First-principles data

Within HSE06, InGa₂Al₃Sb₄P₂ (space group P1) (remark: doubtful: it includes the strain energy of another functional's geometry) is found to have an excess enthalpy over a mechanical mixture of R3 InGa₂Al₃Sb₆ and R3 InGa₂Al₃P₆ of 45.07 meV per atom.